BaBrPSr (No. 160) by PBEsol -> Hill shear modulus 17.95 GPa, VRH Young's modulus 45.22 GPa, single-crystal elastic constant C11 60.17 GPa, single-crystal elastic constant C12 18.85 GPa, single-crystal elastic constant C13 20.56 GPa
SnSi5N8 (Pm) by PET-OMat-S (machine-learned potential) -> Hill shear modulus 88.00 GPa, VRH Young's modulus 226.2 GPa, ν (Hill average) 0.285, empirically estimated Vickers hardness 13.29 GPa, polycrystalline longitudinal sound velocity 8.762 km s⁻¹, transverse elastic wave velocity in the polycrystal 4.803 km s⁻¹
Sn4SSeTe2 (P4/mmm) by SevenNet-l3i5 (machine-learned potential) -> Hill shear modulus 20.61 GPa, VRH Young's modulus 53.34 GPa, single-crystal elastic constant C11 70.37 GPa, single-crystal elastic constant C12 45.83 GPa, single-crystal elastic constant C13 13.58 GPa, single-crystal elastic constant C33 102.1 GPa
Ga2Al4P3As3 (Cm) by MACE-MPA-0 (machine-learned potential) -> Hill shear modulus 39.89 GPa, VRH Young's modulus 103.4 GPa, ν (Hill average) 0.296, empirically estimated Vickers hardness 6.024 GPa, polycrystalline longitudinal sound velocity 6.228 km s⁻¹, transverse elastic wave velocity in the polycrystal 3.354 km s⁻¹
CoCu5Ru6 (No. 71) by PET-OMat-S (machine-learned potential) -> Hill shear modulus 62.28 GPa, VRH Young's modulus 169.4 GPa, ν (Hill average) 0.360, polycrystalline longitudinal sound velocity 5.192 km s⁻¹, transverse elastic wave velocity in the polycrystal 2.427 km s⁻¹, Debye temperature from elastic constants 347.2 K
Zr5MnRh4 (P4/mmm) by PET-OMat-S (machine-learned potential) -> Hill shear modulus 35.15 GPa, VRH Young's modulus 98.26 GPa, single-crystal elastic constant C11 191.1 GPa, single-crystal elastic constant C12 138.6 GPa, single-crystal elastic constant C13 143.2 GPa, single-crystal elastic constant C33 212.8 GPa
Fe2Pt6CuAg (Cm) by EAM (force field) -> Hill shear modulus 60.58 GPa, VRH Young's modulus 166.9 GPa, ν (Hill average) 0.377, polycrystalline longitudinal sound velocity 4.189 km s⁻¹, transverse elastic wave velocity in the polycrystal 1.860 km s⁻¹, Debye temperature from elastic constants 260.6 K
Au3CsK2Sb2 (No. 166) by PET-OMat-S (machine-learned potential) -> Hill shear modulus 7.47 GPa, VRH Young's modulus 19.13 GPa, single-crystal elastic constant C11 21.16 GPa, single-crystal elastic constant C12 6.79 GPa, single-crystal elastic constant C13 12.22 GPa, single-crystal elastic constant C33 32.26 GPa
CaO6PbSn2 (No. 123) by SevenNet-l3i5 (machine-learned potential) -> Hill shear modulus 77.81 GPa, VRH Young's modulus 198.1 GPa, single-crystal elastic constant C11 271.5 GPa, single-crystal elastic constant C12 83.55 GPa, single-crystal elastic constant C13 80.93 GPa, single-crystal elastic constant C33 274.7 GPa
MnAl2TiO6 (R3) by PBEsol (remark: not the ground state) -> Hill shear modulus 98.36 GPa, VRH Young's modulus 255.2 GPa, single-crystal elastic constant C11 377.4 GPa, single-crystal elastic constant C12 175.8 GPa, single-crystal elastic constant C13 118.8 GPa, single-crystal elastic constant C33 321.7 GPa
Sb3Sc2Y (No. 139) by PET-OMAD-S (machine-learned potential) -> Hill shear modulus 36.01 GPa, VRH Young's modulus 91.63 GPa, single-crystal elastic constant C11 112.1 GPa, single-crystal elastic constant C12 68.53 GPa, single-crystal elastic constant C13 19.66 GPa, single-crystal elastic constant C33 164.2 GPa
Sr2PI (R-3m), on the lattice of Sr2AsI by PET-OMat-S (machine-learned potential) -> Hill shear modulus 15.31 GPa, VRH Young's modulus 37.51 GPa, single-crystal elastic constant C11 50.45 GPa, single-crystal elastic constant C12 11.22 GPa, single-crystal elastic constant C13 11.74 GPa, single-crystal elastic constant C33 36.64 GPa
FeCuNi5 (Imm2) by SevenNet-0 (machine-learned potential) -> Hill shear modulus 68.34 GPa, VRH Young's modulus 182.8 GPa, ν (Hill average) 0.338, polycrystalline longitudinal sound velocity 5.576 km s⁻¹, transverse elastic wave velocity in the polycrystal 2.759 km s⁻¹, Debye temperature from elastic constants 415.7 K
La2MgTe4 (No. 166) by rev-vdW-DF2 -> Hill shear modulus 12.48 GPa, VRH Young's modulus 32.34 GPa, single-crystal elastic constant C11 52.75 GPa, single-crystal elastic constant C12 18.38 GPa, single-crystal elastic constant C13 15.05 GPa
Au3CaNi2 (No. 191), cell parameters taken from BaAu3Ni2 by SevenNet-0 (machine-learned potential) -> Hill shear modulus 29.53 GPa, VRH Young's modulus 79.73 GPa, single-crystal elastic constant C11 125.5 GPa, single-crystal elastic constant C12 63.78 GPa, single-crystal elastic constant C13 63.98 GPa, single-crystal elastic constant C33 170.4 GPa
CoMn3Sn2V2 (No. 160) by PBEsol -> Hill shear modulus 97.02 GPa, VRH Young's modulus 253.6 GPa, single-crystal elastic constant C11 349.4 GPa, single-crystal elastic constant C12 155.7 GPa, single-crystal elastic constant C13 151.3 GPa, single-crystal elastic constant C33 352.9 GPa
AgGaS2 (P3m1), on the lattice of AgAlS2 by r2SCAN -> Hill shear modulus 26.39 GPa, VRH Young's modulus 72.29 GPa, single-crystal elastic constant C11 136.1 GPa, single-crystal elastic constant C12 66.72 GPa, single-crystal elastic constant C13 57.88 GPa [experimental value: unstrained AgGaS2 (I-42d): shear modulus 19 GPa, Young's modulus 52 GPa]
ZrS2 (zirconium(IV) sulfide) (No. 166) by rev-vdW-DF2 -> Hill shear modulus 18.00 GPa, VRH Young's modulus 46.29 GPa, single-crystal elastic constant C11 131.4 GPa, single-crystal elastic constant C12 27.18 GPa, single-crystal elastic constant C13 10.48 GPa
Cr2CuRh (No. 123) by PET-OMat-S (machine-learned potential) -> Hill shear modulus 96.98 GPa, VRH Young's modulus 254.2 GPa, maximum zone-centre phonon frequency ω_max of the modelled cell 272.0 cm-1, ν (Hill average) 0.311
InIrY (No. 12) by PET-OMat-S (machine-learned potential) (remark: doubtful: it relaxed to a cell whose proportions differ from the given one's by over 8%) -> Hill shear modulus 31.06 GPa, VRH Young's modulus 81.96 GPa, ν (Hill average) 0.319, polycrystalline longitudinal sound velocity 3.500 km s⁻¹, transverse elastic wave velocity in the polycrystal 1.803 km s⁻¹, Debye temperature from elastic constants 211.6 K
Cu4Ba2SrCaBi4 (C2/m) by SevenNet-0 (machine-learned potential) -> Hill shear modulus 14.29 GPa, VRH Young's modulus 38.10 GPa, ν (Hill average) 0.333, polycrystalline longitudinal sound velocity 2.831 km s⁻¹, transverse elastic wave velocity in the polycrystal 1.416 km s⁻¹, Debye temperature from elastic constants 153.9 K
Br2H2Hf2SeTe (No. 6) by SevenNet-l3i5+D3(BJ) (machine-learned potential) -> Hill shear modulus 26.65 GPa, VRH Young's modulus 70.37 GPa, ν (Hill average) 0.320
Co2Gd3Zn (No. 123), cell parameters taken from Lu3Co2Zn by PET-OMat-S (machine-learned potential) -> Hill shear modulus 39.01 GPa, VRH Young's modulus 103.2 GPa, single-crystal elastic constant C11 149.0 GPa, single-crystal elastic constant C12 72.92 GPa, single-crystal elastic constant C13 71.98 GPa, single-crystal elastic constant C33 144.9 GPa
AgCsPRb (No. 11) by MACE-MPA-0 (machine-learned potential) -> Hill shear modulus 7.64 GPa, VRH Young's modulus 20.32 GPa, ν (Hill average) 0.330, polycrystalline longitudinal sound velocity 2.611 km s⁻¹, transverse elastic wave velocity in the polycrystal 1.315 km s⁻¹, Debye temperature from elastic constants 136.1 K
Ca2Ir4ZnSn3 (P-4m2) by PET-OMAD-S (machine-learned potential) -> Hill shear modulus 23.68 GPa, VRH Young's modulus 66.50 GPa, single-crystal elastic constant C11 133.3 GPa, single-crystal elastic constant C12 88.36 GPa, single-crystal elastic constant C13 119.5 GPa, single-crystal elastic constant C33 173.4 GPa
Cu3Pd8 (No. 12) by EAM (force field) -> Hill shear modulus 48.63 GPa, VRH Young's modulus 133.7 GPa, ν (Hill average) 0.374, polycrystalline longitudinal sound velocity 4.651 km s⁻¹, transverse elastic wave velocity in the polycrystal 2.084 km s⁻¹, Debye temperature from elastic constants 290.1 K
BCaCuNi3 (No. 191) by SevenNet-0 (machine-learned potential) -> Hill shear modulus 45.39 GPa, VRH Young's modulus 121.2 GPa, single-crystal elastic constant C11 168.8 GPa, single-crystal elastic constant C12 82.20 GPa, single-crystal elastic constant C13 98.81 GPa, single-crystal elastic constant C33 215.2 GPa
Hg4S2Se4SnZn (No. 8) by PET-OMat-S (machine-learned potential) -> Hill shear modulus 8.01 GPa, VRH Young's modulus 22.40 GPa, ν (Hill average) 0.399, polycrystalline longitudinal sound velocity 2.704 km s⁻¹, transverse elastic wave velocity in the polycrystal 1.109 km s⁻¹, Debye temperature from elastic constants 121.6 K
CsRb3Gd4Se8 (R-3m) by HSE12 -> Hill shear modulus 22.79 GPa, VRH Young's modulus 56.75 GPa, single-crystal elastic constant C11 72.18 GPa, single-crystal elastic constant C12 19.84 GPa, single-crystal elastic constant C13 20.88 GPa, single-crystal elastic constant C33 66.11 GPa
C4MoSi2Ta (No. 156) by PET-OMat-S (machine-learned potential) -> Hill shear modulus 74.76 GPa, VRH Young's modulus 199.3 GPa, single-crystal elastic constant C11 325.0 GPa, single-crystal elastic constant C12 115.9 GPa, single-crystal elastic constant C13 128.9 GPa, single-crystal elastic constant C33 407.3 GPa
AlGaZr6 (No. 187) by MACE-MPA-0 (machine-learned potential) -> Hill shear modulus 32.84 GPa, VRH Young's modulus 89.44 GPa, single-crystal elastic constant C11 147.6 GPa, single-crystal elastic constant C12 115.6 GPa, single-crystal elastic constant C13 66.74 GPa, single-crystal elastic constant C33 178.8 GPa
Au9Hf2Mn (No. 123), cell parameters taken from Nb2MnAu9 by PET-OMat-S (machine-learned potential) -> Hill shear modulus 17.36 GPa, VRH Young's modulus 50.05 GPa, single-crystal elastic constant C11 165.5 GPa, single-crystal elastic constant C12 141.5 GPa, single-crystal elastic constant C13 127.6 GPa, single-crystal elastic constant C33 165.9 GPa